Compound & Space group & System & Theory & Remark & Result \\
\hline
baddeleyite-type HfO₂ & - & Zr-Zr pair (Zr_{Hf}–Zr_{Hf}), N↑ − N↓ equivalent to 0 μB at q = 0 and 1 μB at q = -1 & HISS & from an extrapolated curve; such values missed their lab check & reorganisation energy λ for q = -1, starting at the q = 0 equilibrium geometry 0.79 eV; dimensionless Huang–Rhys coupling constant S for the defect relaxing in charge state -1 from its charge 0 geometry 17 \\
ZB AsGa & - & Be-vacancy pair (Be_{Ga}–V_{Ga}), total magnetic moment 0 μB for q = 0 and 1 μB for q = -1, metastable configuration at q = -1 & HISS & the same atoms are lower as another defect; the spin is unsure; may be a broken-symmetry spin state; such values missed their lab check & reorganisation energy λ for q = 0, starting at the q = -1 equilibrium geometry 0.26 eV; dimensionless Huang–Rhys coupling constant S for the defect relaxing in charge state 0 from its charge -1 geometry 20; ħΩ (charge 0, 0/-1 configuration coordinate) 12 meV; reorganisation energy λ for q = -1, starting at the q = 0 equilibrium geometry 0.32 eV; dimensionless Huang–Rhys coupling constant S for the defect relaxing in charge state -1 from its charge 0 geometry 23; ħΩ (charge -1, 0/-1 configuration coordinate) 13 meV \\
4H-CSi & - & P-vacancy pair (P_{Si}–V_{C}), on the hexagonal site of Si and the quasi-cubic site of C, magnetic moment 0 μB at charge +3 and 1 μB at charge +2, metastable configuration at charge +2 & r²SCAN & the pair isn't bound at some charges; such values missed their lab check & reorganisation energy λ for q = +3, starting at the q = +2 equilibrium geometry 0.42 eV; dimensionless Huang–Rhys coupling constant S for the defect relaxing in charge state +3 from its charge +2 geometry 11; ħΩ (charge +3, +3/+2 configuration coordinate) 33 meV; reorganisation energy λ for q = +2, starting at the q = +3 equilibrium geometry 0.46 eV; dimensionless Huang–Rhys coupling constant S for the defect relaxing in charge state +2 from its charge +3 geometry 11; ħΩ (charge +2, +3/+2 configuration coordinate) 36 meV \\
β-Si3N4 & P63/m & C on Si's site next to C on Si's site, net spin 1 μB at charge +1 and 0 μB at charge 0, in a metastable form at charge 0 & r²SCAN & the pair isn't bound at some charges; from an extrapolated curve; such values missed their lab check & reorganisation energy λ for q = +1, starting at the q = 0 equilibrium geometry 0.89 eV; dimensionless Huang–Rhys coupling constant S for the defect relaxing in charge state +1 from its charge 0 geometry 11 \\
wurtzite OZn & - & Zn-site Ir (Ir_{Zn}), N↑ − N↓ equivalent to 1 μB at q = +2 and 2 μB at q = +1 & DD-r2SCAN & such values missed their lab check & reorganisation energy λ for q = +2, starting at the q = +1 equilibrium geometry 1.09 eV; dimensionless Huang–Rhys coupling constant S for the defect relaxing in charge state +2 from its charge +1 geometry 32; ħΩ (charge +2, +2/+1 configuration coordinate) 31 meV; reorganisation energy λ for q = +1, starting at the q = +2 equilibrium geometry 1.13 eV; dimensionless Huang–Rhys coupling constant S for the defect relaxing in charge state +1 from its charge +2 geometry 36; ħΩ (charge +1, +2/+1 configuration coordinate) 28 meV \\
rutile O₂Ti & P4₂/mnm & Ti-site Co (Co_{Ti}), N↑ − N↓ equivalent to 2 μB at q = +1 and 1 μB at q = 0 & HISS & one charge is never the lowest (negative U); the same atoms are lower as another defect; a lower electronic state was found; depends on the cell's size; from an extrapolated curve; such values missed their lab check & reorganisation energy λ for q = +1, starting at the q = 0 equilibrium geometry 1.97 eV; dimensionless Huang–Rhys coupling constant S for the defect relaxing in charge state +1 from its charge 0 geometry 57 \\
hexagonal BN & - & N-on-B antisite (N_{B}), N↑ − N↓ equivalent to 0 μB at q = 0 and 1 μB at q = -1 & HSE & a lower electronic state was found; the same atoms are lower as another defect; from an extrapolated curve; such values missed their lab check & reorganisation energy λ for q = -1, starting at the q = 0 equilibrium geometry 2.09 eV \\
wurtzite AlN & - & Al-site Os (Os_{Al}), N↑ − N↓ equivalent to 2 μB at q = -1 and 3 μB at q = -2 & HISS & from an extrapolated curve; such values missed their lab check & reorganisation energy λ for q = -1, starting at the q = -2 equilibrium geometry 1.22 eV; dimensionless Huang–Rhys coupling constant S for the defect relaxing in charge state -1 from its charge -2 geometry 82 \\
alpha-quartz GeO₂ & P3₁21 & Ge monovacancy (V_{Ge}), total magnetic moment 0 μB for q = 0 and 1 μB for q = -1, metastable configuration at q = 0 & r²SCAN & a lower electronic state was found; it has rearranged away from the named sites; one charge is never the lowest (negative U); such values missed their lab check & reorganisation energy λ for q = 0, starting at the q = -1 equilibrium geometry 2.74 eV \\
alpha-GaN & - & Ge-vacancy pair (Ge_{Ga}–V_{N}), total magnetic moment 0 μB for q = +2 and 1 μB for q = +1, metastable configuration at q = +1 & HSE & the pair isn't bound at some charges; such values missed their lab check & reorganisation energy λ for q = +2, starting at the q = +1 equilibrium geometry 0.75 eV; dimensionless Huang–Rhys coupling constant S for the defect relaxing in charge state +2 from its charge +1 geometry 33; ħΩ (charge +2, +2/+1 configuration coordinate) 20 meV; reorganisation energy λ for q = +1, starting at the q = +2 equilibrium geometry 0.77 eV; dimensionless Huang–Rhys coupling constant S for the defect relaxing in charge state +1 from its charge +2 geometry 32; ħΩ (charge +1, +2/+1 configuration coordinate) 21 meV \\
sapphire (Al₂O₃) & - & Hf-H pair (Hf_{Al}–Hᵢ), total magnetic moment 1 μB for q = -1 and 0 μB for q = -2, metastable configuration at q = -1 & DD-r2SCAN & such values missed their lab check & reorganisation energy λ for q = -1, starting at the q = -2 equilibrium geometry 1.75 eV; reorganisation energy λ for q = -2, starting at the q = -1 equilibrium geometry 2.37 eV \\
rutile O₂Sn & - & Sn-site Fe (Fe_{Sn}), N↑ − N↓ equivalent to 4 μB at q = 0 and 5 μB at q = -1 & HISS & such values missed their lab check & reorganisation energy λ for q = 0, starting at the q = -1 equilibrium geometry 0.88 eV; dimensionless Huang–Rhys coupling constant S for the defect relaxing in charge state 0 from its charge -1 geometry 17; ħΩ (charge 0, 0/-1 configuration coordinate) 46 meV; reorganisation energy λ for q = -1, starting at the q = 0 equilibrium geometry 1.14 eV; dimensionless Huang–Rhys coupling constant S for the defect relaxing in charge state -1 from its charge 0 geometry 21; ħΩ (charge -1, 0/-1 configuration coordinate) 50 meV \\
β-Ga₂O₃ & - & Ga-site Zn (Zn_{Ga}), gallium site having 4 oxygen neighbours, mean distance 1.84 Å, excess of spin-up over spin-down worth 1 μB at charge 0 and 0 μB at charge -1, charge -1 relaxed to a metastable form & DD-r2SCAN & such values missed their lab check & reorganisation energy λ for q = 0, starting at the q = -1 equilibrium geometry 1.23 eV; dimensionless Huang–Rhys coupling constant S for the defect relaxing in charge state 0 from its charge -1 geometry 33; ħΩ (charge 0, 0/-1 configuration coordinate) 31 meV; reorganisation energy λ for q = -1, starting at the q = 0 equilibrium geometry 1.44 eV; dimensionless Huang–Rhys coupling constant S for the defect relaxing in charge state -1 from its charge 0 geometry 35; ħΩ (charge -1, 0/-1 configuration coordinate) 37 meV \\
diamond cubic Si & - & S-F pair (S_{Si}–Fᵢ), N↑ − N↓ equivalent to 0 μB at q = +1 and 1 μB at q = 0 & HSE & it has rearranged away from the named sites; depends on the cell's size; such values missed their lab check & reorganisation energy λ for q = +1, starting at the q = 0 equilibrium geometry 0.02 eV; dimensionless Huang–Rhys coupling constant S for the defect relaxing in charge state +1 from its charge 0 geometry 0.46; ħΩ (charge +1, +1/0 configuration coordinate) 33 meV; reorganisation energy λ for q = 0, starting at the q = +1 equilibrium geometry 0.01 eV; dimensionless Huang–Rhys coupling constant S for the defect relaxing in charge state 0 from its charge +1 geometry 0.44; ħΩ (charge 0, +1/0 configuration coordinate) 32 meV \\
3C-GaP & - & P-on-Ga antisite (P_{Ga}), N↑ − N↓ equivalent to 0 μB at q = 0 and 1 μB at q = -1 & HSE & such values missed their lab check & reorganisation energy λ for q = 0, starting at the q = -1 equilibrium geometry 0.31 eV; dimensionless Huang–Rhys coupling constant S for the defect relaxing in charge state 0 from its charge -1 geometry 12; ħΩ (charge 0, 0/-1 configuration coordinate) 25 meV; reorganisation energy λ for q = -1, starting at the q = 0 equilibrium geometry 0.27 eV; dimensionless Huang–Rhys coupling constant S for the defect relaxing in charge state -1 from its charge 0 geometry 11; ħΩ (charge -1, 0/-1 configuration coordinate) 23 meV \\
GaInO₄Zn & P2/m & Hf-O pair (Hf_{In}–Oᵢ), cations ordered, In site, first shell of 6 O with mean distance 2.19 Å, m_tot = 1 μB at q = 0 and 0 μB at q = -1 & HISS & one charge is never the lowest (negative U); such values missed their lab check & reorganisation energy λ for q = 0, starting at the q = -1 equilibrium geometry 1.52 eV; dimensionless Huang–Rhys coupling constant S for the defect relaxing in charge state 0 from its charge -1 geometry 42; ħΩ (charge 0, 0/-1 configuration coordinate) 33 meV; reorganisation energy λ for q = -1, starting at the q = 0 equilibrium geometry 1.88 eV; dimensionless Huang–Rhys coupling constant S for the defect relaxing in charge state -1 from its charge 0 geometry 56; ħΩ (charge -1, 0/-1 configuration coordinate) 31 meV \\